Computed values

## InGaSSe (R3m)
MACE-MPA-0+D3(BJ) (machine-learned potential) results
formation energy: -0.57 eV/atom

## Hf2TiSnS8 (Pm)
PBE+D3(BJ) results
formation energy: -1.31 eV/atom

## Rb2Ca2Cl5Br (Cmmm)
PET-OMat-S (machine-learned potential) results
formation energy: -2.35 eV/atom

## SnPtS2Se2 (C2/m)
PET-MAD-S 1.6+D3(BJ) (machine-learned potential) results
formation energy: -0.48 eV/atom

## Sn$_6$CuZnO$_8$ (I4mm)
rev-vdW-DF2 results
formation energy: -1.28 eV/atom

## Ge$_2$SSe (P2$_1$/m)
rev-vdW-DF2 results
formation energy: -0.31 eV/atom

## luzonite AlGa3As4 (P-43m)
r²SCAN results
formation energy: -0.50 eV/atom

## baddeleyite-type NbNO (P21/c)
GGA-PBEsol results
formation energy: -1.92 eV/atom